We ran HSE06+D3(BJ)//r2SCAN+rVV10 on an Sn_2 cluster adsorbed on the α-cristobalite SiO2(101) surface at a coverage of 4.9 single silanols/nm² (prior to any reaction with the substrate) (remark: the same calculation in r2SCAN+rVV10 missed its lab check) and found that its energy of the heaped or upright form less the flat-lying form is 0.17 eV.
When a cluster of 4 Ir atoms on the clean β-Si3N4(0001) surface (prior to any reaction with the substrate) is calculated with HSE06+D3(BJ)//r2SCAN+rVV10 (remark: the same calculation in r2SCAN+rVV10 missed its lab check; its magnetic state differs between methods; the surface is metastable, as it has a lower form), the energy of the heaped or upright form less the flat-lying form is 0.19 eV.
When Ag_2 cluster on 1L-MoS2 (prior to any reaction with the substrate) is calculated with rev-vdW-DF2 (remark: the same calculation in r2SCAN+rVV10 missed its lab check), the energy of the heaped or upright form less the flat-lying form is 0.02 eV.
When a 2-atom Rh cluster on TiN(111), with a full layer of O in the places of the next N, and H on one O in three (prior to any reaction with the substrate) is calculated with RPBE (remark: the same calculation in r2SCAN+rVV10 missed its lab check; rests on an intact structure that is metastable against reacting with the surface; an idealized termination), the energy of the heaped or upright form less the flat-lying form is 0.07 eV.
When magnesium cluster containing 3 atoms, supported on tungsten(110) (prior to any reaction with the substrate) is calculated with DFT (PBEsol) (remark: the same calculation in r2SCAN+rVV10 missed its lab check; a much lower form may have been missed; the program warned about an electronic state), the energy of the heaped or upright form less the flat-lying form is 3.79 eV.
We ran DFT (PBEsol) on Cu_4 cluster on 1L-WSe2 (prior to any reaction with the substrate) (remark: the same calculation in r2SCAN+rVV10 missed its lab check) and found that its energy of the heaped or upright form less the flat-lying form is 0.00 eV.
When molybdenum cluster (n = 3) on a graphene support (prior to any reaction with the substrate) is calculated with DFT (PBEsol) (remark: the same calculation in r2SCAN+rVV10 missed its lab check), the energy of the heaped or upright form less the flat-lying form is -0.37 eV.
We ran DFT (PBEsol) on Cu 6-mer on Si(111) with a complete CH3 termination of one CH3 on every top Si atom (prior to any reaction with the substrate) (remark: the same calculation in r2SCAN+rVV10 missed its lab check) and found that its energy of the heaped or upright form less the flat-lying form is -0.44 eV.
We ran DFT (PBEsol) on ruthenium cluster (n = 3) on a bare TaN(100) substrate in the distorted cubic phase (prior to any reaction with the substrate) (remark: the same calculation in r2SCAN+rVV10 missed its lab check; a soft, vacancy-free slab, unlike the real crystal) and found that its energy of the heaped or upright form less the flat-lying form is 1.35 eV.
When Pt_2 supported on hydroxylated α-Al2O3 (0001) with 15.3 bridging OH/nm² (prior to any reaction with the substrate) is calculated with rev-vdW-DF2 (remark: the same calculation in r2SCAN+rVV10 missed its lab check), the energy of the heaped or upright form less the flat-lying form is -0.89 eV.
We ran RPBE on titanium cluster containing 5 atoms, supported on iridium(111) (prior to any reaction with the substrate) (remark: the same calculation in r2SCAN+rVV10 missed its lab check) and found that its energy of the heaped or upright form less the flat-lying form is 2.17 eV.
We ran DFT (PBEsol) on Ag4 cluster adsorbed on clean GaN(10-10) (prior to any reaction with the substrate) (remark: the same calculation in r2SCAN+rVV10 missed its lab check) and found that its energy of the heaped or upright form less the flat-lying form is 0.39 eV.
When the m-HfO2(-111)-supported Cu_4 cluster (bare support) (prior to any reaction with the substrate) is calculated with HSE06+D3(BJ)//r2SCAN+rVV10 (remark: the same calculation in r2SCAN+rVV10 missed its lab check), the energy of the heaped or upright form less the flat-lying form is 0.20 eV.
We ran r2SCAN+rVV10 on Al5 cluster adsorbed on clean InP(110) (prior to any reaction with the substrate) (remark: this method missed its lab check; may include a change of the surface itself; rests on an intact structure that is metastable against reacting with the surface; the flat form isn't level) and found that its energy of the heaped or upright form less the flat-lying form is 0.42 eV.
We ran RPBE on Ir6 cluster adsorbed on clean ZrN(100) (prior to any reaction with the substrate) (remark: the same calculation in r2SCAN+rVV10 missed its lab check; the program warned about an electronic state; the flat form isn't level) and found that its energy of the heaped or upright form less the flat-lying form is -1.18 eV.
When a 4-atom Cu cluster on Cu(111) (unreacted with the surface) is calculated with r2SCAN+rVV10 (remark: this method missed its lab check), the energy of the heaped or upright form less the flat-lying form is 0.76 eV.
We ran HSE06+D3(BJ)//r2SCAN+rVV10 on a 6-atom Ir cluster on monolayer WS2 (unreacted with the surface) (remark: the same calculation in r2SCAN+rVV10 missed its lab check; the program warned about an electronic state) and found that its energy of the heaped or upright form less the flat-lying form is -1.07 eV.
When Ir_2 cluster on 1L-MoSe2 (prior to any reaction with the substrate) is calculated with DFT (PBEsol) (remark: the same calculation in r2SCAN+rVV10 missed its lab check; rests on an intact structure that is metastable against reacting with the surface; the flat form isn't level), the energy of the heaped or upright form less the flat-lying form is 0.14 eV.
When a 6-atom Sn cluster on bare MgO(100) (unreacted with the surface) is calculated with DFT (PBEsol) (remark: the same calculation in r2SCAN+rVV10 missed its lab check; the flat form isn't level), the energy of the heaped or upright form less the flat-lying form is -0.95 eV.
We ran DFT (PBEsol) on Ru cluster with 6 atoms on Ru(0001) (prior to any reaction with the substrate) (remark: the same calculation in r2SCAN+rVV10 missed its lab check) and found that its energy of the heaped or upright form less the flat-lying form is 1.58 eV.
We ran DFT (PBEsol) on aluminum cluster containing 5 atoms, supported on tantalum(110) (prior to any reaction with the substrate) (remark: the same calculation in r2SCAN+rVV10 missed its lab check) and found that its energy of the heaped or upright form less the flat-lying form is 0.48 eV.